Q: What does LDA give for ordered ZrS$_{1.75}$Se$_{0.25}$ (Cm) (remark: doubtful: it includes the strain energy of another functional's geometry)?
A: The enthalpy of formation is -1.62 eV per atom.

Q: What does SevenNet-0 (machine-learned potential) give for $\mathrm{Au_{Al}}$ (site 1 of 2) in D022 TiAl$_{3}$ (I4/mmm) (substituted fraction x = 1/27)?
A: The substitution energy E$_{sub}$ is -0.17 eV.